DFT-HSE06 run on θ-Al2O3 [#12], pair made of a substitutional gallium impurity at the aluminum site and a substitutional hafnium impurity at the aluminum site, global-minimum configuration found for each charge state (remark: its two charges lie on unlike sites or axes; not checked against measurements) finished: transition level above the valence band top at a hydrostatic volume change of -1.5% (+1/-1) = 5.378 eV, transition level above the valence band top at a hydrostatic volume change of +1.5% (+1/-1) = 5.372 eV, transition level above the valence band top at -2% biaxial strain in the (001) plane (+1/-1) = 5.325 eV, transition level above the valence band top at -1% strain under uniaxial stress along [100] (+1/-1) = 5.358 eV, transition level above the valence band top at +1% strain under uniaxial stress along [100] (+1/-1) = 5.395 eV
DFT-HSE06 run on 4H-SiC [P63mc], N on C's site next to P on C's site, in its lowest form at each charge (remark: the pair may not be bound; its two charges lie on unlike sites or axes; not checked against measurements) finished: transition level above the valence band top at a hydrostatic volume change of -1.5% (+2/+1) = 2.634 eV, transition level above the valence band top at a hydrostatic volume change of +1.5% (+2/+1) = 2.608 eV, transition level above the valence band top at -2% biaxial strain in the (001) plane (+2/+1) = 2.529 eV, transition level above the valence band top at -1% strain under uniaxial stress along [100] in the most favourable orientation (+2/+1) = 2.533 eV, transition level above the valence band top at +1% strain under uniaxial stress along [100] in the most favourable orientation (+2/+1) = 2.569 eV
DFT-HSE06 run on wurtzite GaN [P63mc], Be on Ga's site next to Mn on Ga's site, in its lowest form at each charge (remark: not checked against measurements) finished: transition level above the valence band top at a hydrostatic volume change of -1.5% (+1/0) = 0.972 eV, transition level above the valence band top at a hydrostatic volume change of +1.5% (+1/0) = 0.983 eV, transition level above the valence band top at +2% biaxial strain in the (001) plane (+1/0) = 0.754 eV, transition level above the valence band top at -1% strain under uniaxial stress along [100] in the most favourable orientation (+1/0) = 0.924 eV, transition level above the valence band top at +1% strain under uniaxial stress along [100] in the most favourable orientation (+1/0) = 0.889 eV
DFT-HSE06 run on zinc-blende GaAs [#216], nitrogen in an interstitial position, global-minimum configuration found for each charge state (remark: the spin is unsure) finished: transition level above the valence band top at a hydrostatic volume change of -1.5% (+1/0) = 0.056 eV, transition level above the valence band top at a hydrostatic volume change of +1.5% (+1/0) = 0.074 eV, transition level above the valence band top at -2% biaxial strain in the (001) plane in the most favourable orientation (+1/0) = 0.026 eV, transition level above the valence band top at -1% strain under uniaxial stress along [110] in the most favourable orientation (+1/0) = 0.031 eV, transition level above the valence band top at +1% strain under uniaxial stress along [110] in the most favourable orientation (+1/0) = 0.042 eV